PBEsol gives a cadmium atom occupying an aluminum lattice site in monoclinic Fr₂AlSb₂ (space group C2/c, #15) (substitution level 1/6) a substitution energy of 0.8 eV.
rev-vdW-DF2 predicts that a neutral tungsten vacancy defect (site 2 of 2) in hexagonal NbW₃S₆Se₂ (space group P6̄m2, #187) (periodic cell with 36 atoms) has a density of states within about 0.4 eV of the Fermi energy of 0.310 states/eV per atom.